Computed values

- ilmenite-type LiAsO<sub>3</sub>, temperature: 300, carriers: electrons, doping: 19: r²SCAN ratio of the best axis's peak power factor with electrons at 300 K by AMSET to the worst axis's at that doping 1.6, peak figure of merit with electrons at 300 K for an assumed lattice 0.10, electrons' deformation potential 8.6 eV, electronic permittivity, as AMSET was given it 3.4
- orthorhombic SnSrO<sub>3</sub> (space group Pnma, No. 62), temperature: 300, carriers: electrons, doping: 19: r²SCAN ratio of the best axis's peak power factor with electrons at 300 K by AMSET to the worst axis's at that doping 1.1, peak figure of merit with electrons at 300 K for an assumed lattice 0.08, electrons' deformation potential 8.8 eV, electronic permittivity, as AMSET was given it 4.0, static permittivity, as AMSET was given it 15.9
- KMgP (space group P4/nmm), temperature: 300, carriers: electrons, doping: 19: r²SCAN ratio of the best axis's peak power factor with electrons at 300 K by AMSET to the worst axis's at that doping 1.3, peak figure of merit with electrons at 300 K for an assumed lattice 0.13, electrons' deformation potential 3.3 eV, electronic permittivity, as AMSET was given it 5.3, static permittivity, as AMSET was given it 10.1
- ilmenite-type ZnGeO3 (space group R-3), temperature: 300, carriers: electrons, doping: 19: r²SCAN ratio of the best axis's peak power factor with electrons at 300 K by AMSET to the worst axis's at that doping 1.1, peak figure of merit with electrons at 300 K for an assumed lattice 0.09, electrons' deformation potential 9.6 eV, electronic permittivity, as AMSET was given it 4.0, static permittivity, as AMSET was given it 14.2, polar phonon's effective energy 67 meV
- rock-salt BaO (space group Fm-3m), temperature: 300, carriers: electrons, doping: 19: r²SCAN ratio of the best axis's peak power factor with electrons at 300 K by AMSET to the worst axis's at that doping 1.0, peak figure of merit with electrons at 300 K for an assumed lattice 0.34, electrons' deformation potential 3.4 eV, electronic permittivity, as AMSET was given it 3.9, static permittivity, as AMSET was given it 70.9